DFT results

With DFT (LDA), we obtain for Rh2NiCu (Cm) (+1.5% uniaxial strain along [100]) a density of states within about 0.2 eV of the Fermi level of 1.486 states/eV per atom, a mean Fermi velocity of 2.071 10⁵ m/s, an energy relative to the unstrained cell of 1.628 meV/atom and a uniaxial stress, positive in tension of 2.846 GPa.
With DFT-PBE, we obtain for TaWSi2C4 (P3m1) (-1.6% biaxial strain in the (0001) plane) a density of states within about 0.2 eV of the Fermi level of 0.426 states/eV per atom, an energy relative to the unstrained cell of 8.103 meV/atom and a mean in-plane stress, positive in tension of -6.673 GPa.
Calculations on orthorhombic ordered W0.5Mo0.5 (Cmmm, #65) with WC yield a density of states within about 0.2 eV of the Fermi level of 0.542 states/eV per atom.
With RPBE, we obtain for hexagonal ordered Ta0.5Nb0.5P (P-6m2, #187) a density of states within about 0.2 eV of the Fermi level of 0.185 states/eV per atom.
Calculations on cubic La3Sn (Pm-3m, #221) with DFT-PBEsol yield a density of states within about 0.2 eV of the Fermi level of 1.342 states/eV per atom, a mean Fermi velocity of 3.294 10⁵ m/s, a shear modulus (Hill average) of 26.86 GPa, a Young's modulus (Hill average) of 68.11 GPa, an elastic constant C11 of 73.57 GPa and an elastic constant C12 of 36.58 GPa.
Calculations on AlWCo4 (F-43m) with DFT-PBEsol yield a density of states within about 0.2 eV of the Fermi level of 1.303 states/eV per atom, a spin polarisation near the Fermi level of -12.75 % and a largest spin moment on one atom of 0.340 μB.
Calculations on rock-salt titanium nitride (Fm-3m, #225) with WC yield a density of states within about 0.2 eV of the Fermi level of 0.406 states/eV per atom and a mean Fermi velocity of 7.258 10⁵ m/s.
Calculations on orthorhombic TaVAsP (Imm2, #44) with vdW-DF-cx yield a density of states within about 0.2 eV of the Fermi level of 0.337 states/eV per atom and a mean Fermi velocity of 2.617 10⁵ m/s.
With DFT-PBEsol, we obtain for WMoRu6 (P-6m2) (-1% biaxial strain in the (0001) plane) a density of states within about 0.2 eV of the Fermi level of 0.992 states/eV per atom, an energy relative to the unstrained cell of 6.295 meV/atom and a mean in-plane stress, positive in tension of -7.009 GPa.
With DFT (LDA), we obtain for trigonal CoNiSn (P3m1, #156) a density of states within about 0.2 eV of the Fermi level of 0.922 states/eV per atom, a spin polarisation near the Fermi level of -4.19 % and a largest spin moment on one atom of 0.060 μB.
Calculations on orthorhombic ordered TaSi0.5Ge0.5 (Pmm2, #25) with WC yield a density of states within about 0.2 eV of the Fermi level of 0.362 states/eV per atom and a mean Fermi velocity of 6.901 10⁵ m/s.
Calculations on trigonal HfMoN2 (P-3m1, #164) (-3% biaxial strain in the (0001) plane) with DFT-PBEsol yield a density of states within about 0.2 eV of the Fermi level of 0.229 states/eV per atom and a mean Fermi velocity of 4.032 10⁵ m/s.
Calculations on TiNbCGe (R3m) with DFT-PBE yield a density of states within about 0.2 eV of the Fermi level of 0.568 states/eV per atom and a mean Fermi velocity of 4.319 10⁵ m/s.
With DFT-PBEsol, we obtain for hexagonal CoMg (P-6m2, #187) a density of states within about 0.2 eV of the Fermi level of 1.277 states/eV per atom, a mean Fermi velocity of 2.467 10⁵ m/s, a spin polarisation near the Fermi level of -64.03 % and a largest spin moment on one atom of 1.382 μB.
With rev-vdW-DF2, we obtain for purple plague (AuAl2) (at 4 GPa) a density of states within about 0.2 eV of the Fermi level of 0.301 states/eV per atom and a mean Fermi velocity of 10.89 10⁵ m/s.
Calculations on Ni3CuAl4 (R-3m) (+1% biaxial strain in the (0001) plane) with DFT (r2SCAN) yield a density of states within about 0.2 eV of the Fermi level of 0.329 states/eV per atom.